DFT results

[rev-vdW-DF2] bare (111)-oriented aluminum surface, ordered monolayer of the sulfonic acid C8H18O3S (R-SO3H → RSO3* + ½ H2, R = octyl), 4.15 molecules/nm², 2 per cell (remark: not checked against measurements): work function of the bare surface = 4.23 eV